Calculated properties

We ran rev-vdW-DF2 on the (001) surface plane of SnZnGe₂O₆ (C2/c) (10.6 Å thick layer) and found that its CBM depth below vacuum is 3.6 eV.

We ran HSE on Sr5S4Se (C2/m) and found that its shortest interatomic distance d_min is 3.002 Å.

When the (110) surface plane of FeCo₄ intermetallic (I4/m) (8.8 Å thick layer) is calculated with GGA-PBEsol, the D(E) averaged from about 0.2 eV below to about 0.2 eV above E_F is 1.243 states/eV per atom, the electron spin polarization in an energy window around E_F is -72.75 % and the largest local spin magnetic moment μ_spin is 2.579 Bohr magnetons.

We ran GGA-PBEsol on Ni₂Co₃Ru₅ intermetallic (Amm2) and found that its mean Co–neighbor distance (12 nearest neighbors) is 2.556 Å.

We ran HSE on the (010) surface plane of CoGa₂ intermetallic (Fddd) (6.5 Å thick layer) and found that its theoretical VBM–CBM gap is 0.0 eV.

We ran DFT-LDA on Sb replacing Si (Sb_Si) in platinum gallium silicide PtGaSi (F4̄3m) (1 of 8 replaced) (remark: doubtful: it includes the strain energy of another functional's geometry) and found that its ΔE_sub is 0.4 eV.

When Li₂Sr₂AsP (Pmc2₁) is calculated with r²SCAN, the longitudinal sound velocity v_l (polycrystalline) is 4.782 km/s, the S-wave velocity of the polycrystalline material is 2.855 km/s and the Debye temperature Θ_D from the average sound velocity is 333.0 K.

When Hf₅CN₄ (C2/m) is calculated with HSE, the D(E) averaged from about 0.2 eV below to about 0.2 eV above E_F is 0.229 states/eV per atom.

When AuIn₆Bi₂ intermetallic (P2/m) is calculated with r²SCAN, the unit-cell parameter a is 7.584 Å, the lattice constant b is 4.661 Å, the c is 8.239 Å, the calculated density is 8.219 g/cm3, the mean nearest-neighbour distance is 2.906 Å and the β (conventional cell) is 115.2 degrees.

When Se replacing P (Se_P) (next to 1 Al and 3 Ga) in Ga₄AlP₂Sb₃ (Cm) (1 of 6 replaced) is calculated with r²SCAN (remark: doubtful), the total spin magnetic moment of the cell is 0.375 Bohr magnetons and the largest local spin magnetic moment μ_spin is 0.035 Bohr magnetons.

When the (100) surface of Ta2Mo (C2/m) (4.0 Å film) is calculated with GGA-PBEsol, the work function Φ is 4.2 eV.

When Ti₅Ru₄Rh intermetallic (P4/mmm) is calculated with optB88-vdW, the D(E) averaged from about 0.2 eV below to about 0.2 eV above E_F is 0.429 states/eV per atom.

We ran GGA-PBEsol on the (100) surface of CaCoPdGe2 (I-4m2) (8.1 Å film) and found that its D(E) averaged from about 0.2 eV below to about 0.2 eV above E_F is 0.699 states/eV per atom and its largest local spin magnetic moment μ_spin is 0.000 Bohr magnetons.

When the (001) surface plane of Ta₂Ru intermetallic (I4/mmm) (19.3 Å thick layer) is calculated with r²SCAN, the work function Φ is 4.3 eV.

When the barium silver vanadium selenide BaAg₂VSe₄ (I222) is calculated with r²SCAN (remark: doubtful: it includes the strain energy of another functional's geometry), the heat of formation is -0.9 eV/atom.

We ran MACE-MPA-0 (machine-learned potential) on a neutral C interstitial defect (Cᵢ) in RuCu₅ intermetallic (C2/m) (ruthenium-rich, 30 atoms/cell) and found that its defect formation enthalpy ΔH_f is 1.2 eV.

When the (001) surface plane of ZrInSn intermetallic (Cmcm) (6.2 Å thick layer) is calculated with r2SCAN+SOC (remark: doubtful: it includes the strain energy of another functional's geometry), the surface energy is 1.2 J m⁻².

We ran r2SCAN+D3(BJ) on W₂ReS₄Se₂ (Cm) and found that its D(E) averaged from about 0.2 eV below to about 0.2 eV above E_F is 0.490 states/eV per atom.

When Fe₆Co intermetallic (R3̄m) is calculated with HSE, the net magnetic moment μ is 2.6 μ_B/atom.

We ran rMS-RPBEl on the (110) surface of Y3AgZn2 (P4/mmm) (10.0 Å film) and found that its D(E) averaged from about 0.2 eV below to about 0.2 eV above E_F is 0.957 states/eV per atom.

When the (0001) surface plane of Ti₃Nb₂Al₂ intermetallic (R3̄m) (6.7 Å thick layer) is calculated with GGA-PBEsol, the surface energy is 2.5 J m⁻².

We ran PET-OMat-S (machine-learned potential) on Sc₃VIr₁₂ intermetallic (Im3̄m) and found that its VRH shear modulus G is 122.9 GPa, its VRH-averaged elastic modulus E is 313.4 GPa, its highest phonon frequency at q = 0 for the cell used in the calculation is 266.1 cm⁻¹, its formation energy referenced to the Pm3̄m phases of VIr₃ and ScIr₃ is -2.559 meV/atom, its ν_H is 0.275 and its longitudinal sound velocity v_l (polycrystalline) is 4.797 km/s.

We ran GGA-PBEsol on L10 PdHg and found that its theoretical VBM–CBM gap is 0.0 eV.

When Ag substituting for Pt (4-fold site) in Sr2IrPt3Al4 (C222) (1 in 9) is calculated with BEEF-vdW, the D(E) averaged from about 0.4 eV below to about 0.4 eV above E_F is 0.505 states/eV per atom.

We ran HSE on Sc substituting for Mo in MoN (P3m1) (1 in 18) and found that its D(E) averaged from about 0.4 eV below to about 0.4 eV above E_F is 0.421 states/eV per atom.

We ran r²SCAN on the (100) surface of Rh4CoNi5 (C2/m) (19.1 Å film) and found that its mean nearest-neighbour distance is 2.504 Å, its geometric slab thickness excluding atomic radii is 17.87 Å and its shortest interatomic distance d_min is 2.387 Å.

When O substituting for S in RaS2 (C2/c) (1 in 16) is calculated with HSE, the ΔE_sub is -0.3 eV.

When the (100) surface plane of ramsdellite-type titanium dioxide (9.4 Å thick layer) is calculated with MS2, the CBM depth below vacuum is 5.0 eV. As measured, TiO2 (rutile, P42/mnm) has an electron affinity of 3.9 eV (approximate).

When O replacing S (O_S) (next to 4 Bi) in strontium bismuth sulfide SrBi₂S₄ (Cmcm) (1 of 16 replaced) is calculated with DD-RSH-CAM (remark: doubtful: the cell's symmetry or starting geometry may have kept it from a lower structure), the theoretical largest E_g near the Fermi energy is 1.497 eV and the theoretical energy gap between occupied and unoccupied states is 1.497 eV.

We ran PBEsol+SOC on the (001) surface plane of NaCl-type cerium antimonide (9.4 Å thick layer) and found that its D(E) averaged from about 0.2 eV below to about 0.2 eV above E_F is 4.623 states/eV per atom, its largest local spin magnetic moment μ_spin is 0.710 Bohr magnetons and its highest atom-resolved orbital moment m_L in absolute value is 0.764 Bohr magnetons.

When Lu replacing Sn (Lu_Sn) (3-fold site) in tritin tetroxide (P2₁/c) (1 of 12 replaced) is calculated with r2SCAN+D3(BJ), the unit-cell parameter a is 7.946 Å, the lattice constant b is 4.814 Å, the c is 5.783 Å, the average nearest-neighbor distance at the 3-coordinate dopant site is 2.079 Å and the volume change per atom is -2.704 %.

When W replacing Si (W_Si) in zircon (ZrSiO₄) (1 of 6 replaced) is calculated with r²SCAN (remark: doubtful: two programs disagree under PBEsol), the ΔE_sub is 6.3 eV.